Computed values

| Compound | Space group | Case | observed | Functional | Calculated band gap [eV] |
|---|---|---|---|---|---|
| CTe2 | No. 64 | - | - | HSE06+D3 | 1.5 |
| MoAs2 | No. 12 | - | band gap 0 eV (a metal, no gap) | r2SCAN meta-GGA | 0.0 |
| Ta4Co7Ag | No. 166 | under uniaxial strain of -3% in the [1-100] direction, other dimensions fixed | - | HSEsol | 0.0 |
| LaYMn2CSi2 | Cm | - | - | HSE12 | 0.0 |
| W3S2 | I4/mmm | on the lattice of Nb3S2 | - | optB88-vdW | 0.0 |
| GaS | No. 58 | starting from the P21/c structure | GaS (hexagonal, P63/mmc): band gap 2.59 eV (indirect) | MVS | 2.8 |
| InAl3As3P | No. 38 | - | - | HSE06 hybrid DFT | 1.7 |
| rock-salt VN | Fm-3m | at 4 GPa | VN (NaCl type, Fm-3m) at ambient pressure: band gap 0 eV (a metal, no gap) | HSEsol | 0.0 |